compound & space group & theory & mean atomic volume [Å^3/atom] \\
\hline
KLaNBr & R3m & PBEsol & 24.7 \\